First-principles data

Formula; Space group; Case; Method; Remark; DOS within ~0.4 eV of E_F [states/eV per atom]
hexagonal Zn₃CuSc₃Si₂; P6̄2m, hexagonal; -; r2SCAN-L; -; 0.312
orthorhombic Bi₃In₁₃; Amm2, orthorhombic; neutral interstitial H, supercell size: 32 atoms; DFT-PBEsol; -; 0.463
hexagonal Rh₃Ir₃Ti₂; P6̄m2, hexagonal; -; r2SCAN+rVV10; -; 0.750
orthorhombic VTi₅N₃; Cmmm, orthorhombic; O substitutional on N (site 4 of 4), 1 in every 12 substituted; SOGGA11; -; 0.594
tetragonal NiCo₂W; P4/mmm, tetragonal; Ag substitutional on Ni, 1 in every 8 substituted; r2SCAN+SOC; doubtful: the average over energy may be far from the value at the Fermi level itself, and can even change the other way; 0.861
Zr2Si; I4/mcm; Ru substituting for Si, 1 in 8; r2SCAN-L; -; 0.768
monoclinic Ni₄Ru₃Mo; Cm, monoclinic; -; HISS; -; 0.672
tetragonal Ga₄Ni₃IrY₂; P4̄m2, tetragonal; neutral missing Ga atom (site 3 of 3), supercell size: 30 atoms; DFT (r2SCAN); -; 0.591